Calculated properties

With DFT-PBEsol, we obtain for FeCoSi4 (R-3m) (+1.2% biaxial strain in the (0001) plane) an electronic DOS in a window of about ±0.2 eV centered on the Fermi energy of 0.586 states/eV per atom and a direction-averaged in-plane stress σip (positive for tension) of 3.277 GPa.

Calculations on KIn2Cl3 (Immm) with DFT-r2SCAN yield a V/N of 32.1 Å³ per atom.

Calculations on a 2D form of ZnBi2Te4 (isotropic in-plane strain of +2.4%) with HSE06@PBE yield a calculated electronic band gap of 0.97 eV.

With DFT-PBE, we obtain for MoRuSe2Te2 (P2/m) (pressure: 1 GPa) a V/N of 21.6 Å³ per atom.